Simulation summary

Ac3Mg2VO9 [P-3m1] by r2SCAN → average atomic basin volume of magnesium from Bader analysis 4.2 Å3, average atomic basin volume of actinium from Bader analysis 20.0 Å3, average atomic basin volume of vanadium from Bader analysis 6.0 Å3, average atomic basin volume of oxygen from Bader analysis 12.4 Å3
Co2 Ni1 Si2 [Pmma] by r2SCAN → average atomic basin volume of cobalt from Bader analysis 11.0 Å3, average atomic basin volume of nickel from Bader analysis 11.0 Å3, average atomic basin volume of silicon from Bader analysis 11.8 Å3